Calculated properties

rhombohedral BiGa2InO6 (space group R3)
functional: SevenNet-l3i5 (machine-learned potential)
remark: without LO-TO splitting
highest zone-center phonon: 593 cm⁻¹

Co2NiAg (space group Pmm2)
functional: PBEsol
density of states within about 0.2 eV of the Fermi level: 1.174 states/eV per atom
mean Fermi velocity: 2.355 10⁵ m/s
spin polarisation near the Fermi level: -70.83 %
largest spin moment on one atom: 1.696 μB
Drude plasma energy (mean over directions): 5.753 eV
resistivity times mean free path, ρλ (mean over directions): 7.946 10⁻¹⁶ Ω m²

orthorhombic AgAlCu (space group Imm2), +3% uniaxial strain along [001]
functional: PBE
density of states within about 0.2 eV of the Fermi level: 0.242 states/eV per atom
mean Fermi velocity: 11.00 10⁵ m/s
energy relative to the unstrained cell: 1.604 meV/atom
uniaxial stress, positive in tension: 1.134 GPa

trigonal AuInSn2 (space group P-3m1)
functional: PBEsol
lattice constant a: 4.472 Å
lattice constant c: 5.933 Å
density: 8.876 g/cm³
mean distance to the nearest neighbour: 2.865 Å

CdCl2-type nickel(II) chloride, +1% biaxial strain in the (0001) plane
functional: LDA
magnetic moment: 0.67 μB per atom

tetragonal Hf2O10Zr3 (space group I4/mmm), +3.6% biaxial strain in the (001) plane, other dimensions held
functional: PBEsol
mean distance to the nearest neighbour: 2.235 Å
shortest distance from Zr to its first shell of neighbours: 2.242 Å
longest distance from Zr to its first shell of neighbours: 2.244 Å

cubic Al2CoPt (space group Fm-3m), on the lattice of CoNiAl2
functional: PBE
elastic constant C12: 240.7 GPa
elastic constant C44: 150.3 GPa
largest spin moment on one atom: 0.855 μB
Poisson's ratio (Hill average): 0.336
longitudinal speed of sound in a polycrystal: 6.242 km/s
transverse speed of sound in a polycrystal: 3.103 km/s

orthorhombic lithium niobate (LiNbO3) (space group Pnma)
functional: PBEsol
remark: doubtful: it includes the strain energy of another functional's geometry
energy relative to the R3c structure: 83.90 meV/atom

1T-chromium diselenide, +3% uniaxial strain along [11-20]
functional: HSEsol
largest spin moment on one atom: 2.939 μB

rhombohedral La3O6Sc (space group R-3)
functional: WC
remark: doubtful: it includes the strain energy of another functional's geometry
formation energy: -3.49 eV per atom

tetragonal lithium hydroxide (LiOH) (space group P4/nmm), +2% biaxial strain in the (001) plane
functional: r2SCAN
hole mass (harmonic mean over directions): 1.851 m_e

NiZnInSb (space group P3m1)
functional: LDA
remark: doubtful: it includes the strain energy of another functional's geometry
formation energy: -0.13 eV per atom